Simulation summary

Task: estimate the HSE06+BSE result for BaMgS2O8 [R-3] (+2.4% biaxial strain in the (10-10) plane).
Answer: E_b^exc of the direct-exciton ground state 1.144 eV, first bright exciton energy E_X 6.854 eV and RI at 589 nm (incl. excitons) 1.699

Q: What does SevenNet-l3i5 (machine-learned potential) give for fluorite-type lead dioxide?
A: The E_form is -0.73 eV per atom.
Experimentally, PbO2 (tetragonal, P42/mnm) has a formation enthalpy of -277.4 kJ/mol (298 K).

Task: estimate the LDA result for monoclinic Mg₆Ga₃Si₂Ge [C2].
Answer: E_form -0.09 eV per atom

Q: What does HSE12s give for trigonal intermetallic Nb₂Ru [P-3m1]?
A: The mean density of states in a window of roughly ±0.2 eV centred on E_F is 0.324 states/eV per atom.

Task: estimate the r2SCAN result for ZnSiAs2 [R3m] (at 4.5 GPa) (remark: without LO-TO splitting).
Answer: highest phonon wavenumber at q = 0 (without LO–TO splitting) 463 cm^-1

Q: What does MACE-MPA-0 (machine-learned potential) give for orthorhombic intermetallic NbRuRhCu [Pmmm]?
A: The E_form is -0.25 eV per atom.

Task: estimate the HSE06 result for tetragonal intermetallic MoMnFeAl [P4mm] ((100) plane strained biaxially by +1.2%).
Answer: calculated bandgap 0.00 eV

Q: What does MS-B86bl give for cubic tetranickel nitride [Pm-3m] ((001) plane strained biaxially by +2.4%)?
A: The average volume per atom is 10.5 Å³/atom.